Computed values

| Crystal | Case | Method | Remark | Reaction enthalpy at 298 K [eV] |
|---|---|---|---|---|
| reaction Ru(acac)2(CO)2(g) + 2 H2(g) → Ru(s) + 9/2 C2H4(g) + 3 CO2(g) | acac: acetylacetonate | ωB97M-V with measured sublimation enthalpies | this method missed its lab check | 1.36 |
| reaction 1/2 [RhCl(PF3)2]2(g) + 1/4 CH3OH(g) → Rh(s) + 2 PF3(g) + 1/4 CO(g) + HCl(g) | - | ωB97M(2) with measured sublimation enthalpies | the same calculation in ωB97M-V missed its lab check | 1.33 |
| deposition of solid Mo from MoF5 vapor and 5/3 equiv of gaseous (CH3)3CNH2 with 5/3 CH3C(CH2)CH3, 5/6 N2 and 5 HF as gas-phase byproducts | - | ωB97M-V with measured sublimation enthalpies | this method missed its lab check | 1.41 |
| reaction Ir(C2H4)2Cp(g) + 5/2 HCHO(g) → Ir(s) + 9/2 C2H4(g) + 5/2 CO(g) | - | CCSD(T) with measured sublimation enthalpies | - | 0.16 |